Computed values

ordered Ba0.75Sr0.25MgF4 (space group Cm); DFT (r2SCAN) (remark: without LO-TO splitting); maximum zone-center phonon frequency (no LO-TO splitting): 547 cm^-1
Ge1 Na2 O4 Zn1 (space group Pc), for T = 300 K; DFT (r2SCAN); median mean free path of heat carriers: 58 nm; κ-weighted median phonon speed: 2.9 km s⁻¹; median lifetime of heat-carrying phonons: 16 ps